{"compound": "YScInN₃", "space_group": "Imm2, orthorhombic", "method": "BLYP", "theoretical smallest direct gap [eV]": 1.558}
{"compound": "SnGe3Si8", "space_group": "P3m1", "method": "MACE-MPA-0 (machine-learned potential)", "shear modulus (Hill average) [GPa]": 41.03, "Young's modulus (Hill average) [GPa]": 104.2, "elastic constant C11 [GPa]": 129.3, "elastic constant C12 [GPa]": 51.00, "elastic constant C13 [GPa]": 38.08, "elastic constant C33 [GPa]": 166.2}